Computed values

With PBEsol on r2SCAN+rVV10 geometries, we obtain for the 180° polarization domain wall on (10-10) in wurtzite-structure Ga0.935Sc0.065N (inversion domain boundary of zigzag IDB* type, one randomly generated alloy arrangement with 216 sites) (remark: not checked against measurements) a σDW of 286 mJ/m² and an average domain wall migration barrier per unit area for a one-step advance of a flat wall of 502 mJ/m². Calculations on a 3-layer stack of MoS2 in AbA CaC AcA stacking (sites lettered from the bottom, anions in capitals) with HSE06-D3(BJ) on r2SCAN+rVV10 geometries (remark: not checked against measurements) yield a potential step ΔV (upper minus lower vacuum) of 50.8 mV and an OOP 2D polarization (positive when pointing up) of 0.450 pC/m. With r2SCAN+rVV10, we obtain for the reaction As (adatom) + Si (top layer) → As (top layer) + Si (adatom) (incorporation of an adatom) on biaxially strained (+1.5%) clean Si(001)-(2×1) (2.44 nm² slab cell) (remark: not checked against measurements) an energy change on incorporation (negative if favorable) of -0.36 eV. Calculations on MoCl5 adsorbed on amorphous WO3 with 4.1 OH/nm² (model of the native oxide on W) (lateral cell area 1.46 nm², under 10 Pa of gas) with transition-state theory on rev-vdW-DF2//r2SCAN+rVV10 (remark: not checked against measurements; one patch of a glass that a learned potential made) yield a lg θeq for molecular adsorption at 250 °C, with no reactions considered of -3.5. With r2SCAN+rVV10, we obtain for vacancy-compensated Sb-doped Pca2₁ HfO2, Sb on 18.8% of cation sites and vacancies on 4.69% of O sites (zero external stress, single Hf26Sb6O61 SQS cell, concerted ferroelectric switching by O migration across the cation layers via Pbcm) (remark: not checked against measurements) a ferroelectric switching energy barrier of 181.0 meV per formula unit, a ΔE(reversed − initial), same dopant site occupancy of 57.6 meV per formula unit and a Psp (half the switching charge along c) of 74.7 μC cm⁻². Calculations on a C atom (in C2H5N; bonded to 2 H and N, and to 3 Mo of the surface) of the adsorbed product of the step NMe2* → MeN=CH2* + H* (earlier: NMe2 is adsorbed alone) on pristine molybdenum (110) substrate (at a coverage of 0.89/nm²) with r2SCAN ΔSCF on r2SCAN+rVV10 geometries (remark: its lab check passed, but had no case like this; the product may have lower forms) yield a C 1s core-electron binding energy (CEBE) from EF on a scale anchored to one measured line of 284.90 eV. With PBE0-D3(BJ)//ωB97X-D3(BJ), we obtain for the gas-phase ion-pair formation e⁻ + TiCpH2 → TiCpH⁺ + H⁻ + e⁻ (remark: not checked against measurements) a thermodynamic energy threshold E_thr at 0 K of 8.30 eV. Calculations on a Cl atom (bonded to 3 Ru of the surface; one of 2 alike) of the adsorbed product of the step TiCl3* → TiCl2* + Cl* (earlier: TiCl4 dissociates at its bond to Cl) on pristine ruthenium (0001) substrate (at a coverage of 0.99/nm²) with PBEsol ΔSCF on r2SCAN+rVV10 geometries (remark: its lab check passed, but had no case like this; the product may have lower forms) yield a Cl 2p3/2 core-electron binding energy (CEBE) from EF on a scale anchored to one measured line of 198.98 eV. With r2SCAN meta-GGA, we obtain for an O vacancy with added N near the interface of amorphous Al2O3 on amorphous In3GaZn2O8 (0.4 Å into the amorphous In3GaZn2O8 from interface 1) (remark: one site in one model; a lower structure may be missing; not checked against measurements) an E_reaction (passivation, N2 reservoir) at EF = E_midgap of amorphous In3GaZn2O8, negative for exothermic of 3.75 eV and a passivation energy relative to NH3 less 3/2 H2, EF at midgap of amorphous In3GaZn2O8 (negative if exothermic) of 4.74 eV. With RPBE//rev-vdW-DF2, we obtain for the reaction Al(C2H5)3Cl* → Al(C2H5)2Cl* + C2H5* on Al/Sc-terminated Al3Sc(111) (remark: this method puts whole depositions too far uphill) a reaction energy with each species adsorbed separately of -0.46 eV. Calculations on a supported Co_4 cluster on bare RuO2(110) (prior to any reaction with the substrate) with RPBE (remark: the same calculation in r2SCAN+rVV10 missed its lab check; the slab's magnetism may be an artefact) yield an energy of the heaped or upright form less the flat-lying form of 0.38 eV. Calculations on the gas-phase reaction AsF3 + H2O → AsF2(OH) + HF with transition-state theory on r2SCAN-D4//PBE0-D3(BJ) (remark: not checked against measurements; the barrier from the reactants' complex may be much higher) yield a log10(k_obs/s⁻¹) under pseudo-first-order conditions, 100 Pa co-reactant, 200 °C of -4.2, a log10(k_obs/s⁻¹) under pseudo-first-order conditions, 100 Pa co-reactant, 300 °C of -3.0 and a log10(k_obs/s⁻¹) under pseudo-first-order conditions, 100 Pa co-reactant, 400 °C of -2.1. With r2SCAN meta-GGA, we obtain for an O atom (bonded to 1 In and 2 Ga; 2.93 Å from the defect) at an O vacancy holding one H (charge -1; as H on metal; the missing O was bonded to 1 In and 3 Zn; nearest metals Zn at 1.7 Å, Zn at 1.9 Å, Zn at 2.6 Å, In at 3.1 Å and Ga at 3.3 Å) in InGaZnO4 (amorphous) (remark: not checked against measurements; a learned potential made the glass; metals trap two of the electrons, and in HSE06 such forms are almost never as stable as charge +1; without the cell's charged background, about 0.2 eV higher per unit of positive charge; with the core hole its sign may differ) an initial-state chemical shift of the O 1s binding energy from its mean in the defect-free film of 0.32 eV and an initial-state O 1s core-level binding energy shift relative to the same atom in the defect-free structure of 0.56 eV. Calculations on tungsten on the indium site adjacent to an indium vacancy defect (W_{In}–v_{In}) in c-In2O3 (defect charge 0, sites: In (6 × O at 2.18 Å) and In (6 × O at 2.13–2.23 Å)) with r2SCAN meta-GGA yield a Q_O (Bader, single atom at r = 3.0 Å from the defect centre) of -1.24 e, a Q_O (Bader, single atom at r = 3.1 Å from the defect centre) of -1.24 e, a Q_In (Bader, single atom at r = 3.2 Å from the defect centre) of 1.93 e, a Q_O (Bader, single atom at r = 3.5 Å from the defect centre) of -1.23 e, an average Bader charge of 2 O atoms 3.9 Å from the defect center of -1.25 e and an average Bader charge of 2 In atoms 4.4 Å from the defect center of 1.94 e. With r2SCAN ΔSCF on r2SCAN+rVV10 geometries, we obtain for a C atom (in C4H13N2OSn; bonded to 3 H and N; one of 4 alike) of the adsorbed product of the step O-Sn(NMe2)3* + H2O → O-Sn(NMe2)2(OH)* + HNMe2 (earlier: Sn(NMe2)4 binds at O-H and loses NMe2 as HNMe2) on α-cristobalite SiO2(101) slab with single (Q3) silanols at a coverage of 4.9 nm⁻² (at a coverage of 0.61/nm²) (remark: not checked against measurements; the product may have lower forms) a C 1s binding energy shift with respect to C bound to 3 H and one N in gas-phase TDMASn of 0.26 eV, a ΔBE_initial(C 1s) vs. C bonded to 3 H and N in Sn(NMe2)4(g) of 0.85 eV and a final-state (screening) part of the C 1s shift (relative to C bonded to 3 H and N in gaseous Sn(NMe2)4) of -0.59 eV. Calculations on vanadium on the aluminum site in tetragonal VAl3 (space group I4/mmm) (site with mult. 2, site symm. 4/mmm, Al3Ti-type (D0_22) structure) with r2SCAN meta-GGA yield a ΔV_rel, 108-site supercell of -0.7 Å3.